{"formula": "alpha-aluminium oxide", "case": "C–vacancy complex (CAl–VO), net spin 0 μB at charge +1 and 1 μB at charge 0, in a metastable form at charge +1", "xc": "r2SCAN", "remark": "it has rearranged away from the named sites; one charge is never the lowest (negative U)", "configuration-coordinate difference ΔQ between the q = +1 and q = 0 equilibrium geometries [amu^½ Å]": 1.59, "largest shift in atomic position between the relaxed +1 and 0 charge states [Å]": 0.17}
{"formula": "reaction H2* + Cl* → HCl* + H* on Si-terminated tetragonal MoSi2(112) precovered with 8.1 Cl per nm²", "case": "1.24 nm² cell", "xc": "rev-vdW-DF2", "remark": "not checked against measurements; the surface itself rearranges; the layer rearranges into a lower form than its reference; the layer has a lower arrangement that the search missed; may include a further rebuilding of the surface", "reaction energy with each species adsorbed separately [eV]": -0.05}
{"formula": "B₂H₆ adsorbed on the clean GaAs(110) surface", "case": "coverage 0.74 per nm², intact", "xc": "r2SCAN+rVV10", "slab deformation energy [eV]": 0.01, "adsorbate strain energy (distortion/interaction analysis) [eV]": 0.02, "interaction energy of adsorbate and substrate frozen in their adsorbed geometries [eV]": -0.37, "E_ads,nl (nonlocal dispersion part of the adsorption energy) [eV]": -0.17}
{"formula": "single Ga atom on free-standing ML h-BN with an N-rich 5-7 tilt grain boundary (N-N bonds, misorientation 21.8°)", "case": "at the transition state for passing through", "xc": "r2SCAN+rVV10", "signed height from the midplane of the layer, positive above [Å]": -0.85, "Bader charge on the Ga atom [e]": 1.20, "Ga magnetic moment (Hirshfeld) [Bohr magnetons]": 0.09, "total spin magnetic moment [Bohr magnetons]": 1, "closest Ga–N distance [Å]": 1.82, "closest Ga–B distance [Å]": 2.03}